compound & symmetry & case & method & remark & result \\
\hline
ZrVS4 & Pc & (010) surface, 6.0 Å film & r2SCAN & - & average nearest-neighbour interatomic distance 2.292 Å; slab thickness between the outermost nuclei 5.429 Å; separation of the closest pair of atoms 2.107 Å \\
BaPdCuGa$_{2}$(110) surface & No. 129 & 8.7 Å thick film & HSE06 & - & work function 3.1 eV \\
Ca$_{2}$BiS(11$\bar{2}$0) surface & No. 166 & 6.0 Å thick film & r2SCAN & - & work function 2.2 eV \\
K$_{2}$Li$_{2}$ZrTe$_{4}$ & No. 5 & Y on the Zr site (YZr), on 1 of 4 sublattice sites & PBEsol & - & calculated width of the largest electronic gap close to E$_{F}$ 1.324 eV; calculated energy separation between the highest filled and lowest empty states 0.000 eV \\
Ag$_{2}$PbBr$_{4}$ & No. 12 & Cl on the Br site (ClBr) (2-fold site), on 1 of 16 sublattice sites & HISS+SOC & - & calculated width of the largest electronic gap close to E$_{F}$ 3.407 eV; calculated energy separation between the highest filled and lowest empty states 3.407 eV \\
La2Ni2O5 & P42/m & (101) surface, 8.3 Å film & HISS+SOC & - & ionisation energy 6.0 eV \\
ZrSnO$_{4}$ & No. 88 & - & LDA & doubtful: it includes the strain energy of another functional's geometry & formation enthalpy -2.9 eV per atom \\
MgPb$_{2}$Se$_{3}$ & No. 164 & neutral Pb on the Se site (PbSe) (site 4 of 4), 48-site supercell, all Δμ = 0 relative to the elemental phases & HSE06 & doubtful: it includes the strain energy of another functional's geometry & formation energy 4.1 eV \\